Calculated properties

Within r2SCAN+rVV10, Ca2LaP2 in R-3m is found to have a DOS within ~0.2 eV of E_F of 0.268 states/eV per atom.

CuW2Ta2 in I4/mmm was studied in DFT (r2SCAN), where its V/N equals 16 A^3/atom.

Within hybrid DFT (HSE06), ZnCd2 in C2/m is found to have a lowest optical phonon frequency at Γ (imaginary shown as negative) of 41.32 cm^-1.

AlGa4LuP6 in P3m1 was studied in HISS, where its calculated min. direct gap equals 2.771 eV and its orientationally averaged effective hole mass (harmonic average) equals 0.347 m₀.

Within HISS, PbSi3CGe3 in Amm2 is found to have a V/N of 19 A^3/atom.

In4BAs2PSb2 in Cm was studied in DFT (r2SCAN), where its V/N equals 27 A^3/atom.

Within DFT (r2SCAN), Ba3Pt3AlZn2In3 in Cm is found to have a mean bond length at the Zn site for 6-fold coordination of 2.729 Å and a mean bond length at the Al site for 6-fold coordination of 2.708 Å.

Within vdW-DF2, Mo4W in C2/m is found to have a DOS within ~0.2 eV of E_F of 0.682 states/eV per atom.